First-principles data

anatase TiO2 (I41/amd), Co on Ti's site, charge -2, spin 3/2, about C2 symmetry, nucleus: Ti with 6 O at 1.83 to 2.00 Å, 3.76 Å from the atom with the most spin, mean of 2 alike by DD-PBE0 on HSE06 geometries (remark: hardly checked against measurements for such a metal) => ⁴⁷Ti Fermi contact term a_iso -0.32 MHz, dipolar hyperfine constant T for ⁴⁷Ti (A∥ = a_iso + 2T) -0.17 MHz